Calculations on the intermediate in the aqueous oxidation of the Si-H bond of Si(SiH3)(OH)2-H (a cluster model of silicon) by H2O2 with F⁻ (3 further explicit waters, etchant at 1 mol/L, its parts already together, multistep oxidation; at this point: adduct) with ωB97M-V/SMD//B3LYP-D4 yield a WBI(Si–H_leaving) of 0.85, an intrinsic atomic orbital (IAO) charge on the Si center of 1.21 e and an intrinsic atomic orbital (IAO) charge of the departing hydrogen of -0.23 e.

Calculations on the transition state in the aqueous cleavage of the Si-H bond of SiH(GeH3)2-H (a cluster model of SiGe) by water (helped by H3PO4) (3 further explicit waters, etchant at 1 mol/L, direct path with no adduct; at this point: Si-O forms, Si-H breaks and 4 H transfers) with ωB97M-V/SMD//B3LYP-D4 yield a WBI(Si–H_leaving) of 0.40, an intrinsic atomic orbital (IAO) charge on the Si center of 0.51 e, an intrinsic atomic orbital (IAO) charge of the departing hydrogen of -0.22 e and a WBI(Si–O, forming) of 0.35.

With ωB97M-V/SMD//B3LYP-D4, we obtain for the second transition state in the aqueous cleavage of the Si-H bond of Si(OSiH3)2(SiH3)-H (a cluster model of silicon's native oxide) by NH2O⁻ (3 further explicit waters, etchant at 1 mol/L, associative path; at this point: Si-H breaks and H transfer) a WBI(Si–H_leaving) of 0.09, an intrinsic atomic orbital (IAO) charge on the Si center of 1.48 e and an intrinsic atomic orbital (IAO) charge of the departing hydrogen of -0.38 e.

Calculations on the transition state in the aqueous oxidation of the Si-H bond of Si(GeH3)3-H (a cluster model of SiGe) by peracetic acid with HF (3 further explicit waters, etchant at 1 mol/L, its parts already together, one-step oxidation; at this point: Si-O forms, H-O forms, Si-H breaks, O-O breaks and 4 H transfers) with ωB97M-V/SMD//B3LYP-D4 yield a WBI(Si–H_leaving) of 0.66, an intrinsic atomic orbital (IAO) charge on the Si center of 0.46 e, an intrinsic atomic orbital (IAO) charge of the departing hydrogen of -0.09 e and a WBI(Si–O, forming) of 0.43.

Calculations on the intermediate in the aqueous cleavage of the Si-H bond of Si(SiH3)3-H (a cluster model of silicon) by F⁻ (no further explicit waters, etchant at 1 mol/L, associative path; at this point: adduct) with ωB97M-V/SMD//B3LYP-D4 yield a WBI(Si–H_leaving) of 0.88, an intrinsic atomic orbital (IAO) charge on the Si center of 0.45 e, an intrinsic atomic orbital (IAO) charge of the departing hydrogen of -0.17 e and a WBI of the newly formed Si–F bond of 0.33.

Calculations on the second transition state in the aqueous oxidation of the Si-H bond of SiH2(GeH3)-H (a cluster model of SiGe) by H2O2 with F⁻ (3 further explicit waters, etchant at 1 mol/L, its parts already together, multistep oxidation; at this point: H-O forms, Si-H breaks, O-O breaks and H transfer) with ωB97M-V/SMD//B3LYP-D4 yield a WBI(Si–H_leaving) of 0.65, an intrinsic atomic orbital (IAO) charge on the Si center of 0.73 e and an intrinsic atomic orbital (IAO) charge of the departing hydrogen of -0.13 e.

With ωB97M-V/SMD//B3LYP-D4, we obtain for the second transition state in the aqueous oxidation of the Si-H bond of SiH(SiH3)2-H (a cluster model of silicon) by HO2⁻ (4 further explicit waters, etchant at 1 mol/L, multistep oxidation; at this point: H-O forms, Si-H breaks and O-O breaks) a WBI(Si–H_leaving) of 0.52, an intrinsic atomic orbital (IAO) charge on the Si center of 0.50 e and an intrinsic atomic orbital (IAO) charge of the departing hydrogen of -0.18 e.

With ωB97M-V/SMD//B3LYP-D4, we obtain for the first transition state in the aqueous oxidation of the Si-H bond of Si(GeH3)3-H (a cluster model of SiGe) by ClO⁻ (3 further explicit waters, etchant at 1 mol/L, multistep oxidation; at this point: Si-O forms) a WBI(Si–H_leaving) of 0.93, an intrinsic atomic orbital (IAO) charge on the Si center of 0.31 e, an intrinsic atomic orbital (IAO) charge of the departing hydrogen of -0.12 e and a WBI(Si–O, forming) of 0.19.

With ωB97M-V/SMD//B3LYP-D4, we obtain for the second transition state in the aqueous cleavage of the Si-H bond of SiH(SiH3)2-H (a cluster model of silicon) by water (6 further explicit waters, in pure water, associative path; at this point: Si-H breaks and 2 H transfers) a WBI(Si–H_leaving) of 0.40, an intrinsic atomic orbital (IAO) charge on the Si center of 0.53 e and an intrinsic atomic orbital (IAO) charge of the departing hydrogen of -0.33 e.